Crystal	Symmetry	Case	Functional	Substitution energy [eV]
Pt2Ge	P31m, trigonal	Sb-on-Pt substitution (10-fold site), on 1 of 18 sublattice sites	GGA-PBEsol	1.2
Zn5Cd2S7	R3m, rhombohedral	N-on-S substitution (site 5 of 7), on 1 of 21 sublattice sites	r²SCAN+D4	3.8